DFT results

| formula | symmetry | case | theory | remark | result | lab value |
|---|---|---|---|---|---|---|
| CuAu-ordered AlGaN2 | No. 115 | - | DFT (PBEsol) | doubtful: two programs disagree under PBEsol | orientation-averaged phonon thermal conductivity at room temperature 132.7 W/(m K); c-axis lattice thermal conductivity at room temperature 106.7 W/(m K) | - |
| Al3In2P4Sb | No. 8 | - | DFT (r2SCAN) | - | lattice parameter a 13.44 Å; lattice parameter b 4.091 Å; c-axis lattice parameter 9.990 Å; ρ 3.846 g/cm^3; average nearest-neighbor distance 2.433 Å; interaxial angle β in the conventional cell 119.0 deg | - |
| Heusler MnCo2Si | Fm-3m | +1% biaxial strain in the (001) plane, other dimensions held | DFT (PBEsol) | - | calculated band gap Eg 0.0 eV | unstrained MnCo2Si (full-Heusler, Fm-3m): band gap 0 eV (metallic, no gap) |
| Al2BiSbO8 | Immm | - | vdW-DF-C09 | - | V/N 11 Å³ per atom | - |
| Be4Te3O | P-43m | - | hybrid DFT (HSE06) | doubtful: it includes the strain energy of another functional's geometry | formation energy from the elements -0.7 eV/atom | - |
| SiGe | No. 156 | - | hybrid DFT (HSE06) | - | V/N 21 Å³ per atom | - |
| MoAg | Amm2 | - | DFT (r2SCAN) | - | electron-phonon resistivity at 300 K 66 μΩ cm | - |
| InCrHf2 | No. 123 | +0.8% [100] uniaxial strain | r2SCAN+rVV10 | - | electronic density of states near the Fermi level (within about 0.2 eV) 0.604 states/eV per atom; average vF 3.405 10⁵ m/s; strain energy per atom 0.587 meV atom⁻¹; uniaxial tensile stress (negative in compression) 1.177 GPa | - |
| PtPd3 | Pm-3m | on the lattice of PtNi3 | DFT-LDA | - | lowest zone-centre optic mode frequency (negative when imaginary) 231.8 1/cm | - |
| N3SO2F | No. 9 | P = 1 GPa | rVV10 | without LO-TO splitting | ω_max(Γ) 2171 1/cm | - |
| Pb6S3SeTe2 | No. 12 | - | DFT (r2SCAN) | without LO-TO splitting | ω_max(Γ) 185 1/cm | - |
| HfSi5C4Ge2 | No. 156 | - | PET-MAD-S 1.6 (machine-learned potential) | - | formation energy from the elements 0.1 eV/atom | - |